First-principles data

O in place of one Si atom 0.6 Å below the Ni-terminated δ-Ni2Si(100) surface, axes b < a < c
functional: r2SCAN+rVV10 on rescaled rev-vdW-DF2 geometries
remark: the same calculation in rev-vdW-DF2 missed its lab check on pure metals
energy of the impurity at this site relative to the same kind of site 3.5 Å deep (negative means more stable here): -1.92 eV

AlSb (F-43m), Ca on Al's site at the intrinsic stacking fault on (111), charge -1
functional: PBEsol on rescaled r2SCAN geometries (VASP)
remark: not checked against measurements; uncertain by about 0.005 eV from the potential step across the fault
dopant segregation energy at the site closest to the fault plane, taken from the side of the polar fault with the lower dopant energy, negative values meaning segregation is favored: -0.112 eV